Calculated properties

Compound  Space group  Case  Method  Remark  Defect density threshold for 10% suppression of κ_ph at room temperature [cm⁻³]  Defect density threshold for 50% suppression of κ_ph at room temperature [cm⁻³]
zinc-blende GaAs  F-43m  interstitial P, charge +1, no free-carrier scattering  PBEsol (partly with r2SCAN force constants) + T-matrix and Boltzmann transport  the same calculation in r2SCAN missed its lab check on dopants that give free carriers; the defect's scattering is probably a little low; from a small supercell, whose images affect the defect strongly  2.8e+18  5e+19